orthorhombic UCo$_{2}$Ge$_{2}$ (space group Cmmm), Sb incorporated on the Ge sublattice (Sb$_{Ge}$) (site 1 of 2), 1-in-12 replacement by r2SCAN meta-GGA -> DOS near E$_{F}$ (about ±0.4 eV) 0.733 states/eV per atom, DOS spin polarization near E$_{F}$ -8.09 %, net spin magnetic moment per cell 9.215 μ_B, highest spin moment of any atom 2.385 μ_B
HfTaC2 (space group R-3m), neutral Ta vacancy, 28-atom cell by r2SCAN meta-GGA -> average outward movement of the atoms coordinating the defect site 0.105 Å, largest displacement of a host atom 0.115 Å
hexagonal Ta$_{2}$AgAl$_{3}$ (space group P6$_{3}$/mmc), (10$\bar{1}$0) facet, 13.4 Å thick layer by HSE06 hybrid DFT -> DOS near E$_{F}$ (about ±0.2 eV) 0.257 states/eV per atom
RuPt4Pd (space group P4/mmm) by DFT (PBEsol) (remark: without LO-TO splitting) -> ω$_{max}$(Γ) 224 1/cm
orthorhombic LaCN$_{2}$F (space group Cmcm), (100) facet, 7.7 Å thick layer by r2SCAN+SOC -> E$_{vac}$ − E$_{VBM}$ 5.27 eV
trigonal Sc$_{2}$C (space group P$\bar{3}$m1), (10$\bar{1}$0) facet, 5.7 Å thick layer by HSE06 hybrid DFT -> calculated band-gap energy 0.00 eV
monoclinic Cr$_{2}$TiO$_{4}$ (space group C2/c), Ga incorporated on the Ti sublattice (Ga$_{Ti}$), 1-in-4 replacement by HSE06 hybrid DFT -> calculated widest DOS gap near the Fermi level E$_{F}$ 1.446 eV, calculated HOMO-LUMO gap 0.000 eV
triclinic MgAuF$_{5}$ (space group P$\bar{1}$), neutral F vacancy (V$_{F}$) (site 1 of 3), 28-atom supercell by HSE06 hybrid DFT (remark: doubtful) -> calculated widest DOS gap near the Fermi level E$_{F}$ 1.665 eV
tetragonal Pd$_{7}$InSb$_{2}$ (space group I4/mmm), (100) facet, 6.0 Å thick layer by HSE06 hybrid DFT (remark: doubtful: it includes the strain energy of another functional's geometry) -> surface energy σ 1.06 J/m^2
monoclinic WIrRh (space group P2$_{1}$/m) by mBEEF -> DOS near E$_{F}$ (about ±0.2 eV) 0.655 states/eV per atom
InGaSSe, freestanding sheet by HSE03 -> calculated widest DOS gap near the Fermi level E$_{F}$ 2.111 eV, calculated HOMO-LUMO gap 2.111 eV
hexagonal HfRh$_{6}$Si$_{4}$ (space group P$\bar{6}$m2), neutral Si vacancy (V$_{Si}$) (9-fold site), 33-atom simulation cell, with respect to the elemental phases by HSE06 hybrid DFT (remark: doubtful: it includes the strain energy of another functional's geometry) -> formation energy E$_{f}$ 4.42 eV
tetragonal MnFe$_{2}$ZnN (space group P4/mmm) by HSE03 -> highest spin moment of any atom 3.455 μ_B
triclinic LiCl$_{2}$ (space group P$\bar{1}$), neutral Cl-on-Li antisite defect (Cl$_{Li}$), 24-atom supercell by mTASK -> calculated widest DOS gap near the Fermi level E$_{F}$ 2.892 eV, calculated HOMO-LUMO gap 2.892 eV
monoclinic TaNb$_{2}$C$_{3}$ (space group C2/m) by HISS -> DOS near E$_{F}$ (about ±0.4 eV) 0.257 states/eV per atom
orthorhombic SrLuCuSe$_{3}$ (space group Cmcm) by HSE06 hybrid DFT -> calculated widest DOS gap near the Fermi level E$_{F}$ 1.986 eV, calculated HOMO-LUMO gap 1.986 eV
monoclinic Mo$_{2}$Ge$_{3}$ (space group C2/m), neutral Ge vacancy (V$_{Ge}$) (site 3 of 3), 30-atom cell, Mo-rich growth conditions by DFT (PBEsol) -> formation energy E$_{f}$ 2.77 eV
InGaAl2S6 (space group R3) by PET-OMat-S (machine-learned potential) -> formation energy from the elements -0.74 eV/atom
rhombohedral MgSc$_{2}$Hf (space group R$\bar{3}$m) by TM (remark: doubtful: it includes the strain energy of another functional's geometry) -> formation energy from the elements 0.02 eV/atom
tetragonal LaYP$_{2}$ (space group P4/mmm) by r2SCAN meta-GGA -> lattice constant a 4.168 Å, length of lattice vector c 5.882 Å
monoclinic Ag$_{8}$In$_{3}$ (space group C2/m), (110) facet, 11.2 Å thick layer by BEEF-vdW -> DOS near E$_{F}$ (about ±0.2 eV) 0.313 states/eV per atom
rhombohedral V$_{4}$C$_{3}$ (space group R$\bar{3}$m), (11$\bar{2}$0) facet, 7.2 Å thick layer by HSE06 hybrid DFT -> DOS near E$_{F}$ (about ±0.2 eV) 0.405 states/eV per atom
Ba2AuO2Br (space group R-3m), (11-20) surface, 4.3 Å film by DFT (PBEsol) -> E$_{vac}$ − E$_{VBM}$ 3.47 eV
trigonal Y$_{2}$Pt$_{4}$InAl (space group P$\bar{3}$m1) by WC (remark: doubtful: it includes the strain energy of another functional's geometry) -> formation energy from the elements -1.06 eV/atom
rhombohedral Hf$_{4}$MoC$_{5}$ (space group R$\bar{3}$m), neutral C self-interstitial (C$_{i}$), 30-atom simulation cell, with respect to the elemental phases by PET-OMat-S (machine-learned potential) -> formation energy E$_{f}$ 3.98 eV
trigonal InAl$_{2}$As$_{3}$ (space group P3m1), Ge incorporated on the As sublattice (Ge$_{As}$) (site 2 of 6), 1-in-24 replacement by HSE06 hybrid DFT (remark: doubtful) -> net spin magnetic moment per cell 0.000 μ_B, highest spin moment of any atom 0.000 μ_B
tetragonal Pt$_{7}$Cu$_{5}$ (space group P4mm) by PET-OMat-S (machine-learned potential) -> formation energy from the elements -0.10 eV/atom
tetragonal La$_{2}$PdGa$_{10}$ (space group I4/mmm), (101) facet, 4.3 Å thick layer by r2SCAN meta-GGA -> DOS near E$_{F}$ (about ±0.2 eV) 0.391 states/eV per atom
hexagonal RbTe (space group P$\bar{6}$2m), P incorporated on the Te sublattice (P$_{Te}$) (site 2 of 2), 1-in-18 replacement by MACE-MPA-0 (machine-learned potential) (remark: doubtful: the cells may differ in a second way, such as a distortion that only some of them made, so their differences needn't come from the stated change) -> ΔE$_{sub}$ 1.58 eV
monoclinic Ir$_{4}$Ni (space group C2/m), Cu incorporated on the Ir sublattice (Cu$_{Ir}$), 1-in-24 replacement by HSEsol -> DOS near E$_{F}$ (about ±0.4 eV) 0.824 states/eV per atom
CaLaCuTe3 (space group P21/m), (110) surface, 7.7 Å film by r2SCAN+rVV10 -> surface energy σ 0.58 J/m^2
Zr2Nb2CN (space group P4mm) by r2SCAN meta-GGA -> lattice constant a 3.153 Å, length of lattice vector c 9.154 Å